HSE06-D3(BJ)//r2SCAN+rVV10 with a ωB97M-V cluster correction gives the etch step (*O)Si(OH)3 + H3PO4(g) → *OH + Si(OH)3(OPO(OH)2)(g) (H3PO4 breaking the last Si-O back bond; once the site has reacted with 2 H2O) on α-cristobalite SiO2(101) with 4.9 single silanols per nm² (1.63 nm² cell) (remark: r2SCAN+rVV10 missed its lab check on barriers) an activation barrier (from the adsorbed state) of 1.93 eV and a transition-state energy (relative to the separated reactants) of 0.57 eV.
r2SCAN+rVV10 predicts that the reaction GeH4(g) + Cl* → GeH3* + HCl(g) (exchange with a surface group; the two bonds swap partners) at a surface Si atom on Cl-terminated Si(110) (1.25 nm² cell) (remark: not checked against measurements; includes the strain of a crowded layer) has an activation barrier (from the adsorbed state) of 3.54 eV, a transition-state energy (relative to the separated reactants) of 3.38 eV and a reverse barrier (from the adsorbed products) of 0.48 eV.